A neutral missing P atom in In4NPAs2 [R3m] (32 atoms/cell) was studied in r2SCAN, where its average nearest-neighbor outward relaxation at the defect site equals -0.144 Å and its max. displacement of host atoms equals 0.666 Å.
Within PBEsol, a neutral missing Ag atom in In3Ag2 [P-3m1] (30 atoms/cell) is found to have an average nearest-neighbor outward relaxation at the defect site of -0.103 Å and a max. displacement of host atoms of 0.328 Å.
Within r2SCAN, a neutral missing Y atom in AuCu3-type In3Y [Pm-3m] (32 atoms/cell) is found to have an average nearest-neighbor outward relaxation at the defect site of -0.105 Å and a max. displacement of host atoms of 0.105 Å.
A neutral B-on-Al antisite in FeAl2B6 [C2/m] (27-atom cell) was studied in PBEsol, where its average nearest-neighbor outward relaxation at the defect site equals -0.015 Å and its max. displacement of host atoms equals 0.136 Å.
A neutral missing Te atom (6-fold site) in GeSb4Te4 [P-3m1] (36 atoms/cell) was studied in PBE, where its average nearest-neighbor outward relaxation at the defect site equals -0.038 Å and its max. displacement of host atoms equals 0.198 Å.
A neutral missing Zr atom (site 2 of 2) in Zr2GeSiO8 [I-4] (24 atoms/cell) was studied in PBEsol, where its average nearest-neighbor outward relaxation at the defect site equals 0.204 Å and its max. displacement of host atoms equals 0.479 Å.
Within PBEsol, a neutral missing Hf atom in NbHfCN [P-6m2] (32 atoms/cell) is found to have an average nearest-neighbor outward relaxation at the defect site of 0.053 Å and a max. displacement of host atoms of 0.069 Å.
Neutral antisite Sb on the Ta sublattice in TaSbO5 [Pm] (28 atoms/cell) was studied in PBEsol, where its average nearest-neighbor outward relaxation at the defect site equals 0.006 Å and its max. displacement of host atoms equals 0.128 Å.
Neutral antisite As on the B sublattice (next to 6 B) in B6As [R-3m] (56 atoms/cell) was studied in PBEsol, where its average nearest-neighbor outward relaxation at the defect site equals 0.157 Å and its max. displacement of host atoms equals 0.322 Å.
Within PBEsol, a neutral missing Al atom (site 3 of 3) in AlGaAs2 [P3m1] (36 atoms/cell) is found to have an average nearest-neighbor outward relaxation at the defect site of -0.282 Å and a max. displacement of host atoms of 0.330 Å.
Within PBE, a neutral missing As atom in BiAgAsI [R3m] (28 atoms/cell) is found to have an average nearest-neighbor outward relaxation at the defect site of -0.603 Å and a max. displacement of host atoms of 1.021 Å.
A neutral missing C atom (next to 6 Ti) in Ti2ZrC3 [P-3m1] (24 atoms/cell) was studied in r2SCAN, where its average nearest-neighbor outward relaxation at the defect site equals 0.087 Å and its max. displacement of host atoms equals 0.087 Å.
Within r2SCAN, a neutral missing F atom in CdBaPF [P4/nmm] (32 atoms/cell) is found to have an average nearest-neighbor outward relaxation at the defect site of 0.110 Å and a max. displacement of host atoms of 0.111 Å.
Within PBEsol, a neutral Nb vacancy (site 1 of 2) in TaNb3O8 [Cmmm] (24-atom cell) is found to have an average nearest-neighbor outward relaxation at the defect site of 0.125 Å and a max. displacement of host atoms of 0.341 Å.
Within PBE, a neutral missing Ti atom (site 2 of 2) in AlInTi4C2 [P-6m2] (32 atoms/cell) is found to have an average nearest-neighbor outward relaxation at the defect site of 0.090 Å and a max. displacement of host atoms of 0.090 Å.
Within PBE+D3(BJ), a neutral missing Sb atom (site 3 of 4) in Sb4SeTe5 [P1] (30 atoms/cell) is found to have an average nearest-neighbor outward relaxation at the defect site of -0.089 Å and a max. displacement of host atoms of 0.193 Å.
Within PBEsol, a neutral missing Al atom in VAlC2 [P63mc] (32 atoms/cell) is found to have an average nearest-neighbor outward relaxation at the defect site of 0.097 Å and a max. displacement of host atoms of 0.120 Å.
Within PBE, a neutral missing Al atom in AlSb [F-43m] (32 atoms/cell) is found to have an average nearest-neighbor outward relaxation at the defect site of -0.204 Å and a max. displacement of host atoms of 0.204 Å.
A neutral missing Mg atom (site 2 of 2) in Mg2GeHfO6 [R3] (40 atoms/cell) was studied in r2SCAN, where its average nearest-neighbor outward relaxation at the defect site equals 0.111 Å and its max. displacement of host atoms equals 0.288 Å.
A neutral missing Mo atom in MoTiLa2N4 [P-6m2] (32 atoms/cell) was studied in PBEsol, where its average nearest-neighbor outward relaxation at the defect site equals 0.165 Å and its max. displacement of host atoms equals 0.176 Å.
A neutral Hf-on-Ge antisite (site 2 of 2) in HfZrGe2O8 [I-4] (24-atom cell) was studied in PBEsol, where its average nearest-neighbor outward relaxation at the defect site equals 0.175 Å and its max. displacement of host atoms equals 0.181 Å.
Within PBE, a neutral missing Ga atom (site 1 of 3) in AlGa3O6 [Cm] (30 atoms/cell) is found to have an average nearest-neighbor outward relaxation at the defect site of 0.175 Å and a max. displacement of host atoms of 0.342 Å.
Neutral antisite Si on the Ni sublattice in NiPtSi2 [Pmc21] (32 atoms/cell) was studied in PBEsol, where its average nearest-neighbor outward relaxation at the defect site equals 0.053 Å and its max. displacement of host atoms equals 0.153 Å.
Within r2SCAN, neutral antisite Rh on the Te sublattice in pyrite-type RhTe2 (24 atoms/cell) is found to have an average nearest-neighbor outward relaxation at the defect site of -0.067 Å and a max. displacement of host atoms of 0.350 Å.